First-principles data

Fm-3m Al(100) on Pm-3m Ti3AlC(100) by r2SCAN+rVV10 -> separation work 2.84 J/m^2, shortest interfacial contact distance 2.14 angstrom, contact potential difference -0.0371 eV
C2/c Ba2ZnO3(001) on C2/m Ga2O3(100) by r2SCAN+rVV10 -> separation work 1.14 J/m^2, shortest interfacial contact distance 1.88 angstrom, interfacial dipole -1.95 eV